First-principles data

With MVS, we obtain for triclinic AlGaHgS3Se [P1, #1] ((010) biaxial strain, ε∥ = -3%, ε⊥ = 0) a calculated direct band gap of 2.860 eV.
With vdW-DF-cx, we obtain for rhombohedral AuInSe2 [R3m, #160] a lowest zone-center optical phonon frequency (negative if imaginary) of 37.07 cm^-1.
With PET-OMat-S (machine-learned potential), we obtain for cubic GeLiOsTa [F-43m, #216] a bulk modulus of 184 GPa.
With HSE06, we obtain for rhombohedral Cd2MgO4Zn [R3m, #160] ([0001], [11-20] shear strain component = +5.4%) a nearest-neighbor distance averaged over all atoms of 2.041 Å, a shortest bond length from O to its first coordination sphere of 1.946 Å and a distance from O to its farthest first-shell neighbor of 2.197 Å.